YAlO3 in Pnma was studied in derived from r2SCAN and from diffusion Monte Carlo on cohesion (with LDA's fixed nodes), where its cohesive energy per volume by diffusion Monte Carlo equals 0.677 eV/Å³.

Within r2SCAN+rVV10, K2SiAs2 in Ibam is found to have a bulk modulus of 26 GPa.

Within DFT (r2SCAN), Ca2MnPt2 in Immm, #71 is found to have a volume of 21.5 Å³ per atom.

Within DFT (r2SCAN), the (103) surface plane of AgAu7Al2 in I4/mmm, #139 is found to have a surface energy of 0.92 J/m².

Within DFT (PBEsol), Sc2Ni2Pb in Cmmm, #65 (compare: mixture) is found to have a volume in PBEsol of 17.53 Å³ per atom and a formation energy in PBEsol of -0.510 eV per atom.

tetragonal spinel CoMn2O4 was studied in r2SCAN+U (remark: the magnetic order is undecided), where its largest atomic moment equals 3.33 μB, its magnetisation equals 0.00 T and its lead of parallel spins over the best other order equals -57 meV per magnetic atom. When CoMn2O4 (spinel) is measured, the saturation moment per atom is 0.014 μB (4 K).

Within HSE06 fit to orders, Monte Carlo, Sr2FeTaO6 in P21/c, #14 (remark: classical, and 36 K with the quantum factor) is found to have a Néel temperature by the fit to orders in HSE06 of 26 K.

SrRuO4 in I41/a, #88 was studied in DFT (r2SCAN), where its bulk modulus equals 73 GPa.